Computed values

| Crystal | Symmetry | Functional | Result | lab value |
|---|---|---|---|---|
| orthorhombic bismuth oxide iodate | Pca21 | r²SCAN | high-frequency relative permittivity 5.34 | - |
| alpha-PbO2-type titania | - | r²SCAN | high-frequency relative permittivity 6.69 | TiO2 (rutile, P42/mnm): electronic permittivity 7.37 (weighted mean over directions) |
| trigonal CaMg5Sb4 | P-3m1 | r²SCAN | high-frequency relative permittivity 9.95 | - |
| monoclinic barium thiocyanate | C2/m | r²SCAN | high-frequency relative permittivity 3.10; lowest optical phonon frequency at Γ 57 cm^-1; highest Γ-point phonon frequency including LO–TO splitting 2146 cm^-1 | - |
| rhombohedral sodium tantalum oxide | R3c | r²SCAN | high-frequency relative permittivity 4.61; frequency of the lowest-lying optical mode 77 cm^-1; highest Γ-point phonon frequency including LO–TO splitting 953 cm^-1; frequency of Na vibrating in phase with its periodic images 180 cm^-1 | - |
| monoclinic Na2(H2O2)2(O2) | C2/m | HSE | high-frequency relative permittivity 1.88; lowest optical phonon frequency at Γ 49 cm^-1; highest Γ-point phonon frequency including LO–TO splitting 2765 cm^-1 | - |
| Na3TaO4 | C2/m | r²SCAN | high-frequency relative permittivity 2.67; lowest optical phonon frequency at Γ 55 cm^-1; highest Γ-point phonon frequency including LO–TO splitting 810 cm^-1 | - |
| triclinic Rb2TeI2Cl4 | P-1 | r²SCAN | high-frequency relative permittivity 3.87 | - |
| triclinic As3PS6 | P1 | r²SCAN | high-frequency relative permittivity 6.28 | - |
| Na4Al3Ge3O12Cl | P-43n | r²SCAN | high-frequency relative permittivity 2.33; lowest optical phonon frequency at Γ 79 cm^-1; highest Γ-point phonon frequency including LO–TO splitting 949 cm^-1; mean polar phonon frequency 174 cm^-1 | - |
| monoclinic RbTaMoO6 | C2 | r²SCAN | high-frequency relative permittivity 4.37; frequency of the lowest-lying optical mode 11 cm^-1; highest Γ-point phonon frequency including LO–TO splitting 961 cm^-1; refractive index for light polarised along the slowest principal axis 2.14; largest principal value of Z*(Mo) 10.63 e | - |
| monoclinic YBi2O3Cl3 | P21/m | r²SCAN | high-frequency relative permittivity 4.83 | - |
| Pb2CuIn3Se7 | Cm | r²SCAN | high-frequency relative permittivity 12.22; frequency of the lowest-lying optical mode 22 cm^-1; highest Γ-point phonon frequency including LO–TO splitting 215 cm^-1; refractive index for light polarised along the slowest principal axis 3.60; average transverse effective charge of indium 4.12 e | - |
| Ca5As6P2 | C2/m | r²SCAN | high-frequency relative permittivity 9.30; lowest optical phonon frequency at Γ 75 cm^-1; highest Γ-point phonon frequency including LO–TO splitting 389 cm^-1 | - |
| LiAuTe | Cmcm | HSE | high-frequency relative permittivity 6.06; lowest optical phonon frequency at Γ -12 cm^-1; highest Γ-point phonon frequency including LO–TO splitting 365 cm^-1 | - |
| monoclinic Na2Ti5O11 | C2/m | GGA-PBEsol | high-frequency relative permittivity 5.33; lowest optical phonon frequency at Γ 51 cm^-1; highest Γ-point phonon frequency including LO–TO splitting 956 cm^-1; frequency of Na vibrating in phase with its periodic images 131 cm^-1 | - |